DFT results

Task: estimate the r²SCAN on HSE06 geometries result for the Sn(Si)–v(O) pair in α-quartz silicon(IV) oxide (charge -1, spin 1/2, about C1 symmetry, nucleus: O with 1 Si at 1.57 Å and 1 Sn at 2.04 Å, 2.04 Å from the atom with the most spin) (remark: in a test radical the isotropic part was over 25% off the all-electron value).
Answer: isotropic ¹⁷O hyperfine coupling a -121 MHz and axial ¹⁷O hyperfine coupling b (A∥ = a + 2b) -14.1 MHz

Task: estimate the HSE result for Co on Hf's site in monoclinic HfO2 in P21/c (charge -1, spin 2, about C1 symmetry, nucleus: O with 1 Co at 1.93 Å and 2 Hf at 2.07 to 2.12 Å, 1.93 Å from the atom with the most spin).
Answer: isotropic ¹⁷O hyperfine coupling a -18.5 MHz, axial ¹⁷O hyperfine coupling b (A∥ = a + 2b) 3.97 MHz, quadrupole coupling eQVzz/h of ¹⁷O -2.70 MHz, field-gradient asymmetry η 0.23, net spin on the atom (in its Voronoi cell) 0.182 electrons and net s spin on the atom (in its PAW sphere) 0.010 electrons